Calculated properties

* (101̄0) surface of AlN, capped with one OH per top-layer Al and one H per top-layer N, after uptake of 6.5 HCl per nm², 0.93 nm² cell: r2SCAN+rVV10 (remark: a rebuilt layer, which a real surface needn't reach; the starting surface has a lower form) number of severed backbonds in the slab cell 16
* 4H-SiC(0001̄):H (one H per top C atom) following adsorption of 2.0 HF per square nanometre, 0.98 nm² cell: r2SCAN+rVV10 (remark: a rebuilt layer, which a real surface needn't reach; on the hexagonally stacked one of this polytype's two terraces) number of severed backbonds in the slab cell 2